DFT results

## Fe/Mo(110), single adatom at a close-packed step
r2SCAN+rVV10 results
remark: the slab's magnetism may be an artefact
energy at the lower step edge relative to the terrace: -0.621 eV

## adsorbed Fe monomer at a type-B step (triangular microfacet) on Hf(0001)
RPBE results
remark: the adatom is metastable, as it's lower once it enters or rearranges the surface; functionals disagree on its spin
energy at the lower step edge relative to the terrace: -0.694 eV

## a single Sb adatom at an A step (with a square microfacet) of Ru(0001)
DFT-PBEsol results
energy at the lower step edge relative to the terrace: -1.104 eV

## Mg/Ta(110), single adatom at a close-packed step
RPBE results
energy at the lower step edge relative to the terrace: -0.396 eV

## Mn/Pt(100), single adatom at a close-packed step
DFT-PBEsol results
energy at the lower step edge relative to the terrace: -0.252 eV

## a single Zn adatom at a B step (with a triangular microfacet) of Ti(0001)
DFT-PBEsol results
energy at the lower step edge relative to the terrace: -0.303 eV

## single Co atom adsorbed at an A-type, square-microfaceted step of Pd(111)
RPBE results
remark: the adatom is metastable, as it's lower once it enters or rearranges the surface; the slab's magnetism may be an artefact
energy at the lower step edge relative to the terrace: -0.833 eV

## adsorbed In monomer at a type-B step (triangular microfacet) on Rh(111)
RPBE results
energy at the lower step edge relative to the terrace: -0.524 eV